DFT results

CrMnRuSb (F-43m, #216) by r2SCAN => states at the Fermi level 0.68 per eV per atom
Ba5SbP2 (I4/mcm, #140) by r²SCAN+rVV10 => states at the Fermi level 0.090 per eV per atom
Na5WO6 (C2/m) by r2SCAN => states at the Fermi level 0.38 per eV per atom
SrPt2Al3 (C2/m, #12) by r2SCAN => states at the Fermi level 0.42 per eV per atom
Ti2MoPd (Fm-3m, #225) by r2SCAN => states at the Fermi level 0.43 per eV per atom
NiTi3Te6 (R-3, #148) by r2SCAN => states at the Fermi level 0.44 per eV per atom
V2MoPd9 (P4/mmm, #123) by r2SCAN => states at the Fermi level 0.66 per eV per atom
YCuGe2 (P21/m, #11) by r2SCAN => states at the Fermi level 0.13 per eV per atom
Hf5S8 (C2/m, #12) by r2SCAN => states at the Fermi level 0.31 per eV per atom
LiCu2Ge (Fm-3m, #225) by r2SCAN => states at the Fermi level 0.23 per eV per atom
Hf6GeBi2 (P-62m, #189) by r2SCAN => states at the Fermi level 0.37 per eV per atom
Ba3Pd3In (Cmcm, #63) by r2SCAN => states at the Fermi level 0.72 per eV per atom
MoNi2Rh6 (C2/m, #12) by r2SCAN => states at the Fermi level 1.02 per eV per atom
Ba6RhTe2I3 (C2/m, #12) by r²SCAN+rVV10 => states at the Fermi level 0.66 per eV per atom
SrCa2PdN (P4/mmm, #123) by r2SCAN => states at the Fermi level 0.42 per eV per atom
PdPt3In4 (R3, #146) by r2SCAN => states at the Fermi level 0.28 per eV per atom
Y3Co4B4N3 (I4/mmm, #139) by r2SCAN => states at the Fermi level 0.22 per eV per atom
Ca4ScPd5 (P4/mmm) by r2SCAN => states at the Fermi level 0.41 per eV per atom
Pt2Ge3 (P63/mmc) by r2SCAN => states at the Fermi level 0.33 per eV per atom
YMgCu (P-62m, #189) by r2SCAN => states at the Fermi level 0.77 per eV per atom
NiRhPd4 (C2/m, #12) by r2SCAN => states at the Fermi level 0.90 per eV per atom
ScIr5Al4 (P4/mmm, #123) by r2SCAN => states at the Fermi level 0.30 per eV per atom
Nb2Se (C2/m) by r2SCAN => states at the Fermi level 0.53 per eV per atom
Y6GaBi2 (P-62m) by r²SCAN+rVV10 => states at the Fermi level 0.72 per eV per atom
YPdAgIn (F-43m, #216) by r2SCAN => states at the Fermi level 0.53 per eV per atom
Sr4CuRh2O9 (C2, #5) by r²SCAN+U => states at the Fermi level 0.27 per eV per atom
NbSe3 (Cmcm, #63) by r²SCAN+rVV10 => states at the Fermi level 0.28 per eV per atom
ZrTiZn6 (P-6m2, #187) by r2SCAN => states at the Fermi level 0.53 per eV per atom
LaAu2InGe (P4/nmm, #129) by r2SCAN => states at the Fermi level 0.34 per eV per atom
Ta2Mn3Co (R-3m, #166) by r2SCAN => states at the Fermi level 0.46 per eV per atom
BaPd2SnSb (P21/m, #11) by r2SCAN => states at the Fermi level 0.51 per eV per atom
Ti2FeNi (Fm-3m, #225) by r2SCAN => states at the Fermi level 1.13 per eV per atom